First-principles data

At the RPBE ΔSCF on r²SCAN+rVV10 geometries level, a surface Rh atom (bonded to 9 Rh, and to Cl of the adsorbate; 0.1 Å above the adsorbate-free surface's top heavy atom; one of 2 alike) beside intact adsorbed SiMeCl3 on pristine Rh(111) (surface coverage 1.01 nm⁻²) (remark: its lab check passed, but had no case like this; at best metastable, as a reacted form is lower) shows a Rh 3d5/2 core-level binding energy (CLBE, Fermi-level reference, aligned to one measured peak) of 306.82 eV and a rhodium 3d5/2 core-electron binding energy shift (ΔCEBE) from the same level in the substrate of -0.40 eV.